Computed values

monoclinic PdZn2 (space group C2/m, No. 12), on the lattice of PdAu2 by SG4 => electronic density of states near the Fermi level (within about 0.2 eV) 0.377 states/eV per atom
Ni3Co3Ga2 (space group Pmmm) by DFT-PBEsol => aggregate compressional wave velocity V_P 5.725 km s⁻¹, transverse acoustic velocity v_T in polycrystalline form 2.800 km s⁻¹, Debye temperature Θ_D from the average sound velocity 420.5 K